{"compound": "WC-type ZrTe(10-11)/hexagonal GaN(10-10), coincidence cell 2", "method": "r2SCAN+rVV10", "shortest interatomic distance across the interface [Å]": 2.16, "interface dipole potential [eV]": -0.581}